DFT results

## diamond cubic Si (space group Fd-3m), vacancy of Si, net spin 0 μB at charge 0 and 1 μB at charge -1
DD-r2SCAN results
remark: the spin is unsure; a lower electronic state was found; such values missed their lab check
emission FWHM at 0 K for electron capture in charge state 0: 0.13 eV
PL FWHM (0 K, hole capture, initial charge -1): 0.10 eV

## gallium mononitride, interstitial Rh atom, net magnetization 0 μB (q = +3), 1 μB (q = +2)
HSE06 hybrid DFT results
remark: such values missed their lab check
emission FWHM at 0 K for electron capture in charge state +3: 0.41 eV

## monoclinic hafnium(IV) oxide, complex formed by an interstitial H atom and a N atom occupying an O lattice site, O site with 3 Hf ligands, mean bond length 2.08 Å, net spin moment 1 μB when the charge is +1 and 0 μB when it is 0
DD-r2SCAN results
remark: one charge is never the lowest (negative U); such values missed their lab check
emission FWHM at 0 K for electron capture in charge state +1: 0.58 eV

## beta-Si3N4 (space group P63/m), interstitial Rh, net spin 1 μB at charge -2 and 0 μB at charge -3
DD-r2SCAN results
remark: one charge is never the lowest (negative U); the same atoms are lower as another defect; such values missed their lab check
PL FWHM (0 K, hole capture, initial charge -3): 0.54 eV

## 4H-SiC (space group P63mc), Si on C's site, on the quasi-cubic site of C, net spin 1 μB at charge +1 and 0 μB at charge 0
DD-r2SCAN results
remark: such values missed their lab check
emission FWHM at 0 K for electron capture in charge state +1: 0.42 eV

## sapphire (aluminum(III) oxide), interstitial Rh atom, total spin moment of 0 μB in the +3 charge state and 1 μB in the +2 charge state, with a metastable structure in the +2 charge state
r2SCAN meta-GGA results
remark: such values missed their lab check
emission FWHM at 0 K for electron capture in charge state +3: 0.77 eV
PL FWHM (0 K, hole capture, initial charge +2): 0.76 eV

## beta-gallium sesquioxide, W atom occupying a Ga lattice site, Ga site with 6 O ligands, mean bond length 2.00 Å, net spin moment 1 μB when the charge is +2 and 2 μB when it is +1
DD-r2SCAN results
remark: the host also self-traps holes; such values missed their lab check
PL FWHM (0 K, hole capture, initial charge +1): 0.57 eV

## indium gallium zinc oxide (space group P2/m, #10), Ir atom occupying a Ga lattice site, ordered cations, spin moment of 0 μB in the +2 charge state and 1 μB in the +1 charge state
DD-r2SCAN results
remark: a lower electronic state was found; such values missed their lab check
emission FWHM at 0 K for electron capture in charge state +2: 0.55 eV

## monoclinic ZrO2 (space group P21/c), Ru on Zr's site, net spin 3 μB at charge +1 and 2 μB at charge 0
HISS results
remark: such values missed their lab check
emission FWHM at 0 K for electron capture in charge state +1: 0.56 eV